Calculated properties

formula, space group, system, method, remark, result
InAlP2, P-4m2, Pb on Al's site, DD-RSH-CAM, this method missed its lab check on levels, "ZPL position for hole capture by a center of charge 0 1.56 eV; relaxation energy for hole capture in charge state 0 0.28 eV; average vibrational quantum for hole capture by a center of charge 0 35 meV; Huang–Rhys factor S (lower bound, hole capture, q = 0) 7.9; classical hole capture barrier (q = 0) 1.49 eV; peak photon energy emitted if hole capture by the 0 charge state is radiative 1.28 eV"
Zn₂SnO₄, "P4₁22, No. 91", Na_Sn defect, hybrid DFT (HSE06), -, ZPL position for hole capture by a center of charge -1 1.78 eV
MgZnSe₂, "P4̄m2, No. 115", "Ruᵢ defect, atomically ordered alloy", DD-RSH-CAM, a lower state may be missing; this method missed its lab check on levels, "no-phonon line energy for electron trapping by the defect in charge state +2 2.25 eV; E_rel (e⁻ capture at q = +2) 0.62 eV; average phonon energy for electron capture in charge state +2 22 meV; Huang–Rhys factor S (lower bound, electron capture, q = +2) 28.5; classical ΔEb for nonradiative electron capture at charge +2 1.06 eV; emission peak energy for radiative electron capture in charge state +2 1.63 eV"
zinc-blende AlP, "F4̄3m, No. 216", Nb_Al defect, hybrid DFT (HSE06), -, "no-phonon line energy for electron trapping by the defect in charge state +1 1.28 eV; E_rel (e⁻ capture at q = +1) 0.18 eV; average phonon energy for electron capture in charge state +1 46 meV; Huang–Rhys factor S (lower bound, electron capture, q = +1) 3.9; classical ΔEb for nonradiative electron capture at charge +1 1.68 eV; emission peak energy for radiative electron capture in charge state +1 1.10 eV"
CuAu-ordered GaAlAs₂, -, "Pdᵢ defect, atomically ordered alloy", r²SCAN with HSE06 band edges, a lower state may be missing, "no-phonon line energy for electron trapping by the defect in charge state +1 1.68 eV; E_rel (e⁻ capture at q = +1) 0.24 eV; PL FWHM (300 K, electron capture, initial charge +1) 0.27 eV"
Mg3CdTe4, P-43m, "Nb on Mg's site, an ordered alloy", DD-RSH-CAM, -, "ZPL position for hole capture by a center of charge 0 2.11 eV; relaxation energy for hole capture in charge state 0 0.33 eV; average vibrational quantum for hole capture by a center of charge 0 21 meV; Huang–Rhys factor S (lower bound, hole capture, q = 0) 15.7; classical hole capture barrier (q = 0) 2.44 eV; peak photon energy emitted if hole capture by the 0 charge state is radiative 1.78 eV"
Ga3AlP4, P-43m, "La on Al's site, an ordered alloy", DD-RSH-CAM, -, "no-phonon line energy for electron trapping by the defect in charge state +1 2.17 eV; E_rel (e⁻ capture at q = +1) 0.29 eV; average phonon energy for electron capture in charge state +1 18 meV; Huang–Rhys factor S (lower bound, electron capture, q = +1) 16.3; classical ΔEb for nonradiative electron capture at charge +1 3.00 eV; emission peak energy for radiative electron capture in charge state +1 1.88 eV"
tetragonal PbTiO₃, "P4mm, No. 99", Pd_Ti defect, hybrid DFT (HSE06), -, "no-phonon line energy for electron trapping by the defect in charge state -1 1.96 eV; E_rel (e⁻ capture at q = -1) 1.26 eV; average phonon energy for electron capture in charge state -1 54 meV; Huang–Rhys factor S (lower bound, electron capture, q = -1) 23.5; classical ΔEb for nonradiative electron capture at charge -1 0.10 eV; emission peak energy for radiative electron capture in charge state -1 0.71 eV"
GaAl7N8, Cm, "Mn on Al's site, an ordered alloy, on the 4b site with 4 N neighbours at a mean 1.89 Å", DD-RSH-CAM, this method missed its lab check on levels, "no-phonon line energy for electron trapping by the defect in charge state 0 3.66 eV; E_rel (e⁻ capture at q = 0) 0.88 eV; average phonon energy for electron capture in charge state 0 86 meV; Huang–Rhys factor S (lower bound, electron capture, q = 0) 10.2; classical ΔEb for nonradiative electron capture at charge 0 2.19 eV; emission peak energy for radiative electron capture in charge state 0 2.78 eV"
In3AlAs4, P-43m, "Pt on Al's site, an ordered alloy", hybrid DFT (HSE06), a lower state may be missing, "no-phonon line energy for electron trapping by the defect in charge state +1 0.69 eV; E_rel (e⁻ capture at q = +1) 0.12 eV; average phonon energy for electron capture in charge state +1 21 meV; Huang–Rhys factor S (lower bound, electron capture, q = +1) 5.4; classical ΔEb for nonradiative electron capture at charge +1 0.71 eV; emission peak energy for radiative electron capture in charge state +1 0.57 eV"
Ge₄Se₃S, "P1̄, No. 2", "Mo_Ge defect, ordered alloy, Wyckoff 2i, site coordination 1 S + 2 Se, d_avg = 2.53 Å", r²SCAN+rVV10 with HSE06 band edges, -, "no-phonon line energy for electron trapping by the defect in charge state +1 0.77 eV; E_rel (e⁻ capture at q = +1) 0.24 eV; average phonon energy for electron capture in charge state +1 21 meV; Huang–Rhys factor S (lower bound, electron capture, q = +1) 11.3; classical ΔEb for nonradiative electron capture at charge +1 0.29 eV; PL FWHM (300 K, electron capture, initial charge +1) 0.27 eV"
wurtzite BeO, P63mc, Ag on Be's site, DD-RSH-CAM, this method missed its lab check on levels, "no-phonon line energy for electron trapping by the defect in charge state 0 7.61 eV; E_rel (e⁻ capture at q = 0) 1.25 eV; average phonon energy for electron capture in charge state 0 101 meV; Huang–Rhys factor S (lower bound, electron capture, q = 0) 12.3; classical ΔEb for nonradiative electron capture at charge 0 8.12 eV; emission peak energy for radiative electron capture in charge state 0 6.36 eV"
YAG (Y₃Al₅O₁₂), "Ia3̄d, No. 230", "Ir_Al defect, 16a site, CN = 6 (O), d_avg = 1.92 Å", DD-RSH-CAM, -, "no-phonon line energy for electron trapping by the defect in charge state +1 4.48 eV; E_rel (e⁻ capture at q = +1) 1.04 eV; average phonon energy for electron capture in charge state +1 88 meV; Huang–Rhys factor S (lower bound, electron capture, q = +1) 11.9; classical ΔEb for nonradiative electron capture at charge +1 2.83 eV; emission peak energy for radiative electron capture in charge state +1 3.44 eV"
MgZnO₂, "Pmc2₁, No. 26", "Bi_Zn defect, atomically ordered alloy", hybrid DFT (HSE06), -, "no-phonon line energy for electron trapping by the defect in charge state +2 3.11 eV; E_rel (e⁻ capture at q = +2) 0.81 eV; average phonon energy for electron capture in charge state +2 71 meV; Huang–Rhys factor S (lower bound, electron capture, q = +2) 11.4; classical ΔEb for nonradiative electron capture at charge +2 1.65 eV; emission peak energy for radiative electron capture in charge state +2 2.31 eV"
GeSi3, P-4m2, "substitutional cerium on the germanium site, an ordered alloy", hybrid DFT (HSE06), a charge may not be stable; this method missed its lab check on levels, "ZPL position for hole capture by a center of charge -1 0.49 eV; relaxation energy for hole capture in charge state -1 0.16 eV; average vibrational quantum for hole capture by a center of charge -1 26 meV; Huang–Rhys factor S (lower bound, hole capture, q = -1) 6.3; classical hole capture barrier (q = -1) 0.16 eV; peak photon energy emitted if hole capture by the -1 charge state is radiative 0.33 eV"
alpha-Bi₂Te₃, -, Coᵢ defect, r²SCAN+rVV10 with HSE06 band edges, a lower state may be missing; a charge may not be stable; this method missed its lab check on levels, "no-phonon line energy for electron trapping by the defect in charge state +2 0.55 eV; E_rel (e⁻ capture at q = +2) 0.21 eV; PL FWHM (300 K, electron capture, initial charge +2) 0.25 eV"
Ga₇AlAs₈, "F4̄3m, No. 216", "Taᵢ defect, atomically ordered alloy", DD-RSH-CAM, a lower state may be missing; this method missed its lab check on levels, ZPL position for hole capture by a center of charge +1 0.88 eV; relaxation energy for hole capture in charge state +1 0.11 eV; peak photon energy emitted if hole capture by the +1 charge state is radiative 0.77 eV; emission FWHM at 300 K for hole capture in charge state +1 0.19 eV
MgZn3Se4, P-43m, "Pd on Mg's site, an ordered alloy", hybrid DFT (HSE06), -, "ZPL position for hole capture by a center of charge -1 1.43 eV; relaxation energy for hole capture in charge state -1 0.32 eV; average vibrational quantum for hole capture by a center of charge -1 20 meV; Huang–Rhys factor S (lower bound, hole capture, q = -1) 16.0; classical hole capture barrier (q = -1) 0.99 eV; peak photon energy emitted if hole capture by the -1 charge state is radiative 1.12 eV"